Formula & Space group & Theory & Result \\
\hline
SnO$_2$Se$_2$Cl$_8$ & No. 15 & r2SCAN + SOC & valence-band spin-splitting energy 0.00 meV; valence-band spin-splitting strength α$_v$ 0.00 eV Å; spin splitting Δ$_{CB}$ 0.00 meV; spin-splitting parameter α of the conduction band 0.00 eV Å \\
Ag$_2$MgSbS$_4$ & No. 82 & r2SCAN+rVV10 & total spin moment (SOC included) 0.83 μB per formula unit \\
VP$_3$O$_9$ & No. 19 & r2SCAN+U & conduction-band effective mass 23.00 m_e \\
Rb$_2$AgAlSb$_2$ & No. 72 & r2SCAN+rVV10 & EFG V$_{zz}$ (Rb) -0.94 ×10²¹ V/m²; rubidium electric field gradient (EFG) asymmetry parameter 0.31; size of the Rb NMR quadrupolar coupling C$_Q$ 3.04 MHz; Rb NQR frequency ν$_{NQR}$ (highest line) 1.54 MHz; EFG V$_{zz}$ (Ag) 2.64 ×10²¹ V/m²; silver electric field gradient (EFG) asymmetry parameter 0.06 \\